Simulation summary

GaN₂Si₂ in #164 by r2SCAN+rVV10 => formation energy -0.6 eV per atom
MgIr₄Al₃ intermetallic in #123 by DFT-r2SCAN => resistivity at 300 K 2 μΩ cm
BBe₂CuS₄ in #121 by DFT-r2SCAN => density 3.22 g/cm³, energy above competing phases 0 meV/atom, cohesive energy 4.52 eV/atom
Cl₂Te₃ in #20 by r2SCAN+D4 => field gradient Vzz at Cl 19.06 10²¹ V/m², asymmetry η of the gradient at Cl 0.09, quadrupole resonance frequency of ³⁵Cl 18.85 MHz, quadrupole coupling of ³⁵Cl 37.64 MHz
Ba₃Cl₃P in #221 by the Wannier-Mott model (on r2SCAN's masses and permittivity) => radius of the exciton by the Wannier-Mott model 10.7 Å, binding energy of the exciton by the Wannier-Mott model 0.160 eV
C₂I₅Y₄ in #12 by r2SCAN+rVV10 => formation energy -1.3 eV per atom
Li2MgHgSb2 in I-42d by r2SCAN, averaged at 300 K => mean hole mass 0.37 mₑ
Y₂Zn₃Si (yttrium zinc silicide) in #156 by DFT-PBEsol => resistivity at 300 K 45 μΩ cm
Zr₂NiP₂ (zirconium nickel phosphide) in #194 by r2SCAN, from the optical spectrum => plasma energy of the free electrons 2.43 eV
Bi2SnTe4 in R-3m by vdW-DF-cx => formation energy -0.3 eV per atom [experiment: formation enthalpy = -170.5 kJ/mol (298 K, EMF)]
Ba₂LaTaO₆ (barium lanthanum tantalum oxide) in #148 by DFT-HSE06 => net magnetic moment 0.0 μB per atom
Li2PdP in P63/mmc by a learned potential, harmonic, on a structure that the potential relaxed and DFT didn't => lowest optical phonon at Γ (negative if imaginary) by a learned potential 40 cm⁻¹, highest phonon at Γ without the LO shift by a learned potential 429 cm⁻¹, lowest phonon among the waves that double the cell (negative if imaginary) by a learned potential -18 cm⁻¹, most imaginary phonon (negative, or 0 if there is none) by a learned potential -38 cm⁻¹, top of the phonon spectrum by a learned potential 434 cm⁻¹
BaAuGe (barium gold germanide) in #44 by DFT-r2SCAN => formation energy -0.7 eV per atom
GePdS₃ in #12 by DFT-HSE06 => calculated band gap 2.7 eV
(NO2)BrF6 in R-3 by PBE+D3 => density 2.72 g/cm³
CsTh2S6 in Immm by r2SCAN+rVV10 => width of the hyperbolic range of photon energy 1.62 eV, chroma C* 10, lightness L* 57, redness a* 1, yellowness b* 10, least plasma energy over polarisations 0.05 eV
D022 TaPd3 in I4/mmm by DFT-r2SCAN => width of the hyperbolic range of photon energy 0.00 eV, chroma C* 3, lightness L* 78, redness a* 2, yellowness b* -2, least plasma energy over polarisations 4.05 eV
LuScN₂ (lutetium scandium nitride) in #123 by a calculation of effective masses (r2SCAN on HSE06's structure, without spin-orbit coupling) => hole mass in the lightest direction 0.35 mₑ, hole mass in the heaviest direction 0.65 mₑ, holes' distance to the next band at their edge 0.00 eV, electrons' least distance to the next band, among the states near their edge 0.00 eV, holes' least distance to the next band, among the states near their edge 0.00 eV, distance from the electrons' edge to the other spin's 0.00 eV
TlAuCl₄ (thallium gold chloride) in #12 by DFT-HSE06 => calculated least direct gap 2.10 eV
half-Heusler FeSbTa, temperature: 300 by DFT-r2SCAN => share of the heat-carrying phonons' scattering that is by four-phonon collisions at 300 K by the Boltzmann equation in r2SCAN 3 %, free path beyond which half of the heat is carried at 300 K by the Boltzmann equation in r2SCAN 64.8 nm
orthorhombic CaCl₂ in #58 by DFT-HSE06 => calculated band gap 7.0 eV [experiment: band gap = 10.5 eV (single crystal, XPS and quantum yield)]
Rb₂NaZn₃P₃ (rubidium sodium zinc phosphide) in #189 by DFT-HSE06 => calculated least direct gap 1.47 eV
Mo₂P₃ (molybdenum phosphide) in #187 by DFT-r2SCAN => formation energy -0.6 eV per atom
I₁₃P₃Rb₂Zn₁₀ in #8, temperature: 300 by r2SCAN+rVV10 => lattice thermal conductivity in its best direction at 300 K by the Boltzmann equation in r2SCAN 0.29 W/(m K), mean lattice thermal conductivity with one isotope of each element at 300 K by the Boltzmann equation in r2SCAN 0.26 W/(m K), share of the heat-carrying phonons' scattering that is by four-phonon collisions at 300 K by the Boltzmann equation in r2SCAN 24 %, free path beyond which half of the heat is carried at 300 K by the Boltzmann equation in r2SCAN 5.1 nm
O₅Pr₄Se in #6 by DFT-r2SCAN (remark: 4f moments left out) => net magnetic moment 0.0 μB per atom
MgZr6CdAl2 in Cmmm by linear response in r2SCAN => electron-phonon coupling λ 0.57
Bi₂O₃ (bismuth oxide) in #155 by DFT-r2SCAN => density 8.23 g/cm³ [experiment: Bi2O3 (bismite, P21/c): density = 9 g/cm³]
MgPt₂Al intermetallic in #123 by r2SCAN, from the optical spectrum => plasma energy of the free electrons 6.52 eV
LiH (lithium hydride) in #194 by DFT-r2SCAN => density 0.81 g/cm³ [experiment: LiH (NaCl type, Fm-3m): density = 0.778 g/cm³]
Cl₃Rb₄SbZn in #194 by DFT-HSE06 => calculated band gap 1.3 eV
CaPbS₂ (calcium lead sulfide) in #166 by DFT-r2SCAN => net magnetic moment 0.0 μB per atom
YPaOs₂Ge₄ (yttrium protactinium osmium germanide) in #71 by DFT-r2SCAN (remark: the magnetic order is undecided) => largest atomic moment 0.33 μB, magnetisation 0.00 T, size of the spin polarisation at Fermi level 0.0 %, lead of parallel spins over the best other order -1.3 meV per magnetic atom